compound & space group & system & functional & electron affinity (EA) [eV] \\
\hline
Cs2PbF2Cl2 & I4/mmm & (100) surface, 4.9 Å film & DFT (PBEsol) & 1.24 \\
LaCoSb2 & P4/nmm & (100) surface, 4.3 Å film & DFT (PBEsol) & 4.02 \\
Cd2OSe & I-42d & (110) surface, 7.9 Å film & DFT-LDA & 4.98 \\
Cd3Zn2SeTe4 & I-4m2 & (100) surface, 6.6 Å film & DFT-LDA & 4.18 \\
RhAl3S6 & R-3, no. 148 & (11-20) surface plane, 12.0 Å film & r2SCAN+D3(BJ)-ATM & 5.73 \\
ScInS2 & P63/mmc, no. 194 & (11-20) surface plane, 9.2 Å film & r2SCAN meta-GGA & 3.02 \\
CsScS2 & R3m, no. 160 & (11-20) surface plane, 17.2 Å film & DFT (PBEsol) & 2.18 \\
YNiO3 & Pnma & (001) surface, 7.7 Å film & HSE06 hybrid DFT & 5.72 \\
LaHS2 & P21/m, no. 11 & (100) surface plane, 15.6 Å film & HSE06 hybrid DFT & 2.60 \\
Lu2Si2O7 & P21/c, no. 14 & (010) surface plane, 5.3 Å film & r2SCAN+rVV10 & 2.69 \\
Mg5SSe4 & Immm, no. 71 & (010) surface plane, 8.1 Å film & HLE17 & 3.90 \\
RbIO3 & Pmn21, no. 31 & (110) surface plane, 10.9 Å film & HSE06 hybrid DFT & 1.85 \\
Sb2AsS2 & C2/m, no. 12 & two-dimensional (2D) nanosheet, 2 layers & r2SCAN+D3(BJ)+SOC & 3.67 \\
LiBaP & P63/mmc, no. 194 & (11-20) surface plane, 11.2 Å film & vdW-DF3-opt2 & 2.68 \\
K2SiH6 & P-3m1, no. 164 & (11-20) surface plane, 7.9 Å film & r2SCAN meta-GGA & 2.11 \\
CsAgSnCl6 & P312, no. 149 & (11-20) surface plane, 10.2 Å film & HSEsol & 4.64 \\